{"formula": "(01-12)-oriented Ru surface", "sg": "P6_3/mmc", "case": "outermost Ru atom of a relaxed 1×1 slab, thickness 15.8 Å, interlayer spacing 0.53 Å at the cleavage plane", "xc": "DFT-r2SCAN", "outward displacement from the ideal bulk position [Å]": -0.14, "in-plane displacement from the bulk position [Å]": 0.01, "QTAIM atomic charge [e]": -0.08, "shortest Ru-Ru interatomic distance [Å]": 2.477}
{"formula": "Cu", "sg": "Fm-3m", "case": "kink in the close-packed type-B ledge, whose riser is a triangular microfacet, on the (111) surface, no reconstruction, (13 15 7) vicinal surface with 7.3 Å wide terraces and a kink-kink distance of 8.8 Å, average for 9-fold coordinated Cu atoms (neighbors within 3.03 Å)", "xc": "DFT-PBEsol", "outward relaxation perpendicular to the vicinal surface relative to the bulk-terminated position [Å]": -0.02, "mean bond-length relaxation (d − d_bulk)/d_bulk [%]": -0.7, "occupied d-band center relative to the Fermi level [eV]": -2.58}
{"formula": "Mo1 Si2", "case": "[1-11] step on the (110) surface, C11b structure, unreconstructed, one layer high, from the vicinal (2 1 -1) surface with terraces 5.9 Å wide, third lowest-energy edge termination in PBEsol at midway chemical potentials, whose least coordinated atom is Mo with 5 neighbours, with 1 fewer Si atom per period than the crystal and its terraces would have, for the Si atom with 7 neighbours within 3.13 Å", "xc": "DFT-PBEsol", "outward relaxation perpendicular to the vicinal surface relative to the bulk-terminated position [Å]": -0.06, "mean bond-length relaxation (d − d_bulk)/d_bulk [%]": -0.8}
{"formula": "Al1 Ru1", "sg": "Pm-3m", "case": "[001] step on the (110) surface, (430) vicinal, 14.7 Å terraces, step height 1 layer, no reconstruction, 2nd-lowest-energy edge termination (PBEsol, midpoint μ), min. CN = 8 at Ru, Al deficit 0.5 atoms/period vs bulk + terraces, mean of Ru sites with CN = 10 (r_cut = 3.09 Å)", "xc": "DFT-PBEsol", "outward relaxation perpendicular to the vicinal surface relative to the bulk-terminated position [Å]": -0.03, "mean bond-length relaxation (d − d_bulk)/d_bulk [%]": -0.1, "occupied d-band center relative to the Fermi level [eV]": -1.81}
{"formula": "Mo", "sg": "Im-3m", "case": "step along [1-10] on the (110) surface, unreconstructed, one layer high, from the vicinal (5 5 -2) surface with terraces 7.8 Å wide, for the Mo atom with 9 neighbours within 3.25 Å", "xc": "DFT-PBEsol", "outward relaxation perpendicular to the vicinal surface relative to the bulk-terminated position [Å]": -0.17, "mean bond-length relaxation (d − d_bulk)/d_bulk [%]": -2.4, "occupied d-band center relative to the Fermi level [eV]": -2.40}
{"formula": "Al1 Ni1", "sg": "Pm-3m", "case": "[1-10] step on the (110) surface, unreconstructed single-layer step, vicinal (3 3 -1) surface, terrace width 8.6 Å, second most stable edge termination in PBEsol at mid-range chemical potentials, lowest-coordinated atom Ni (CN 7), deficit of 0.5 Al atoms per period relative to bulk and terraces, for the Al atom with CN 9 (cutoff 2.98 Å)", "xc": "DFT-PBEsol", "outward relaxation perpendicular to the vicinal surface relative to the bulk-terminated position [Å]": 0.01, "mean bond-length relaxation (d − d_bulk)/d_bulk [%]": -0.1}
{"formula": "Al3 Sc1", "case": "B step edge (close-packed, triangular microfacet) on the (111) face, L12 structure, unreconstructed, one layer high, from the vicinal (332) surface with terraces 13.3 Å wide, lowest-energy edge termination in PBEsol at midway chemical potentials, whose least coordinated atom is Al with 7 neighbours, with 0.33 fewer Sc atoms per period than the crystal and its terraces would have, for the Sc atom with 11 neighbours within 3.46 Å", "xc": "DFT-PBEsol", "outward relaxation perpendicular to the vicinal surface relative to the bulk-terminated position [Å]": -0.04, "mean bond-length relaxation (d − d_bulk)/d_bulk [%]": 0.2, "occupied d-band center relative to the Fermi level [eV]": -1.59}
{"formula": "WSi2", "case": "step along [1-10] on the (110) surface, C11b structure, unreconstructed, one layer high, from the vicinal (2 2 -1) surface with terraces 15.6 Å wide, second lowest-energy edge termination in PBEsol at midway chemical potentials, whose least coordinated atom is Si with 5 neighbours, stoichiometric, mean over the Si atoms with 9 neighbours within 3.13 Å", "xc": "DFT-PBEsol", "outward relaxation perpendicular to the vicinal surface relative to the bulk-terminated position [Å]": 0.10, "mean bond-length relaxation (d − d_bulk)/d_bulk [%]": 1.0}
{"formula": "N1 Ti1", "sg": "Fm-3m", "case": "kink in the [010]-oriented step on the (100) surface, unreconstructed, from the vicinal (21 -1 5) surface with kinks 10.5 Å apart and terraces 8.8 Å wide, the sort of kink that has 0.5 fewer N atoms than the crystal and its terraces would have, mean over the Ti atoms with 4 neighbours within 2.53 Å", "xc": "DFT-PBEsol", "outward relaxation perpendicular to the vicinal surface relative to the bulk-terminated position [Å]": -0.14, "mean bond-length relaxation (d − d_bulk)/d_bulk [%]": -3.9, "occupied d-band center relative to the Fermi level [eV]": -3.29}
{"formula": "Ni1 Si2", "case": "B step edge (close-packed, triangular microfacet) on the (111) face, fluorite structure, unreconstructed, terrace ending in a whole Si-Ni-Si layer, one layer high, from the vicinal (331) surface with terraces 7.7 Å wide, second lowest-energy edge termination in PBEsol at midway chemical potentials, whose least coordinated atom is Ni with 4 neighbours, with 1 fewer Si atom per period than the crystal and its terraces would have, for the Si atom with 6 neighbours within 2.80 Å", "xc": "DFT-PBEsol", "outward relaxation perpendicular to the vicinal surface relative to the bulk-terminated position [Å]": 0.02, "mean bond-length relaxation (d − d_bulk)/d_bulk [%]": -0.5}
{"formula": "Co1 Si2", "case": "loosely packed step along the [11-2] direction on the (111) facet, structure: fluorite (C1), reconstruction: none, terrace termination: full Si-Co-Si layer, step height: one layer, vicinal surface: (132), terrace width: 7.5 Å, edge termination: third lowest in PBEsol energy at mid-range μ, least coordinated atom: Co (CN 4), Si deficiency relative to bulk and terraces: 1 per period, reported site: Co (CN 6, cutoff 2.76 Å)", "xc": "DFT-PBEsol", "outward relaxation perpendicular to the vicinal surface relative to the bulk-terminated position [Å]": -0.03, "mean bond-length relaxation (d − d_bulk)/d_bulk [%]": -0.8, "occupied d-band center relative to the Fermi level [eV]": -2.00}
{"formula": "Ir", "sg": "Fm-3m", "case": "A-type step on the (111) surface, stepped (557) face without reconstruction, monolayer steps, 13.3 Å terrace width, 7-coordinate Ir atom counting bonds up to 3.25 Å", "xc": "DFT-PBEsol", "outward relaxation perpendicular to the vicinal surface relative to the bulk-terminated position [Å]": -0.14, "mean bond-length relaxation (d − d_bulk)/d_bulk [%]": -2.2, "occupied d-band center relative to the Fermi level [eV]": -2.83}